We ran r²SCAN + spin-orbit coupling on SrFeP in P4/nmm, #129 and found that its orbital moments (spins along [1 −1 0], Fe) is 0.062 μB and its orbital moments (spins along c, Fe) is 0.050 μB.
We ran r²SCAN with HSE06 band edges on Mn on Ca's site in Ca2NF in Fd-3m (in the growth that favours it most) and found that its formation energy with Fermi level in mid gap is 0.57 eV.
When Nb on Hf's site in Ca2Al2Hf2O9 in Pbcn is calculated with r²SCAN with HSE06 band edges, the transition level above valence band (+1/0) is 4.43 eV, the transition level below conduction band (+1/0) is 2.41 eV, the transition level above valence band (0/-1) is 5.32 eV, the transition level below conduction band (0/-1) is 1.52 eV, the transition level above valence band (-1/-2) is 6.08 eV and the transition level below conduction band (-1/-2) is 0.76 eV.
When SrBi2O3(TeO3) in R3 is calculated with DFT (r2SCAN), the rms displacement along one axis at 298 K (Sr) is 0.111 Å, the rms displacement along one axis at 298 K (Bi) is 0.101 Å, the rms displacement along one axis at 298 K (Te) is 0.107 Å and the rms displacement along one axis at 298 K (O) is 0.147 Å.
We ran DFT (r2SCAN) on Nb2V3Fe in P63/mmc and found that its Curie Weiss temperature is 85 K.
When the 193Ir Mössbauer spectrum of Ba6IrPdAg2 in R3 is calculated with DFT (r2SCAN), the quadrupole splitting (Ir) is -0.16 mm/s, the field gradient Vzz (Ir) is -1.04 ×10²¹ V/m² and the field gradient's asymmetry (Ir) is 0.00.
We ran DFT (r2SCAN) on Sr8N4F3 in C2/m and found that its electrons per atom (filled shells, N 2p) is 4.8, its band centre from the valence band top (filled shells, N 2p) is -1.16 eV, its electrons per atom (filled shells, F 2p) is 5.8 and its band centre from the valence band top (filled shells, F 2p) is -7.37 eV.
We ran r²SCAN+rVV10 on the orthorhombic Ta5B6 (010)/tetragonal yttrium tetraboride (001) interface and found that its work of separation is 5.68 J/m² and its contact potential is -0.21 eV.
When BaBiTe2F in P4/nmm is calculated with r²SCAN+rVV10 shifted to the HSE06 gap, the refractive index at 589 nm is 2.15.
When NaFeP2O7 in P21/c is calculated with r²SCAN + spin-orbit coupling, the orbital moments (spins along [0.70 0 1], Fe) is 0.013 μB and the orbital moments (spins along b, Fe) is 0.013 μB.
We ran r²SCAN+rVV10 and r²SCAN on YInS3 in Ama2, #40 and found that its electron polaron mass is 0.96 m_e.
When Ba2MnP2 in Ibam is calculated with DFT (r2SCAN), the mean field temperature is 712 K and the Curie Weiss temperature is -828 K.
When the 197Au Mössbauer parameters of Ba3Au2As4 in C2/m, #12 is calculated with r²SCAN+rVV10, the quadrupole splitting (Au) is 4.76 mm/s, the field gradient Vzz (Au) is 42.1 ×10²¹ V/m² and the field gradient's asymmetry (Au) is 0.63.
We ran r²SCAN with HSE06 band edges on a hafnium dopant on an aluminum site (Hf(Al)) in AlN (growth conditions most conducive to defect formation) (remark: further charges may be stable) and found that its formation energy with Fermi level in mid gap is 1.13 eV.
We ran hybrid DFT (HSE06) on the tellurium vacancy (V(Te)) in As2Te2Se in R-3m, #166 (remark: further charges may be stable) and found that its transition level above valence band (+2/0) is 0.62 eV and its transition level below conduction band (+2/0) is 0.20 eV.
We ran r²SCAN+U on Y2Co(SO4)2(TeO3)2 in P-1, #2 (300 K) and found that its four phonon percent of heat carrying phonons scattering is 8 and its tunnelling percent of conductivity is 14.
When the 197Au Mössbauer parameters of SrLa2Au2 in P4/mbm, #127 is calculated with DFT (r2SCAN), the quadrupole splitting (Au) is 1.59 mm/s, the field gradient Vzz (Au) is 14.8 ×10²¹ V/m² and the field gradient's asymmetry (Au) is 0.30.
We ran DFT (r2SCAN) on AgCuMgF6 in P-31c, #163 (300 K) and found that its lattice thermal conductivity is 2.4 W/(m K), its isotopically pure lattice thermal conductivity is 2.5 W/(m K), its lattice thermal conductivity in 100 nm grains is 2.2 W/(m K), its lattice thermal diffusivity is 0.88 mm²/s, its isochoric heat capacity is 2.79 MJ/(m³ K) and its heat capacity weighted anharmonic linewidth percent of frequency is 3.2.
We ran r²SCAN + spin-orbit coupling on ZrP2 in Pnma, #62 (remark: The undoped crystal's own electrons and holes change the coefficient by 10 μV/K or more up to 10²¹ per cm³ at 300 K, up to 10²¹ at 600 K and up to 10²¹ at 900 K, and the second set's often at heavier doping and lower temperature too. Those values, of which some even have their sign reversed, hang on the overlap, and on giving electrons and holes the same relaxation time. r2SCAN can close a real gap. HSE06 gives these bands no gap) and found that its undoped Seebeck coefficient (300 K) is -2 μV/K and its undoped Seebeck coefficient (600 K) is -8 μV/K.
We ran hybrid DFT (HSE06) on a randomly mixed alloy of As0.733Sb1.267Te3 in R-3m, #166 and found that its calculated band gap is 0.52 eV.
When HfPtCu in Cmcm, #63 is calculated with DFT (r2SCAN), the field gradient Vzz (Hf) is 11.6 ×10²¹ V/m², the field gradient's asymmetry (Hf) is 0.00, the quadrupole coupling size (Hf) is 947 MHz, the highest NQR line (Hf) is 203 MHz, the field gradient Vzz (Pt) is -9.08 ×10²¹ V/m² and the field gradient's asymmetry (Pt) is 0.61.
When MnScGaS4 in Pnma is calculated with r²SCAN + spin-orbit coupling, the orbital moments (spins along c, Mn) is 0.005 μB and the orbital moments (spins along a, Mn) is 0.005 μB.
When interstitial Cl in amorphous La2Hf2O7 (mean over sites) is calculated with hybrid DFT (HSE06) (remark: this method missed its lab check; a learned potential made the glass), the vertical level above valence band (charge 0 to -1) is 2.50 eV and the vertical level below conduction band (charge 0 to -1) is 2.80 eV.
We ran r²SCAN+rVV10 with HSE06 band edges on orthorhombic zinc monoantimonide (010) on tetragonal copper gallium diselenide (101) (remark: this method missed its lab check) and found that its conduction offset (film less substrate) is -0.28 eV.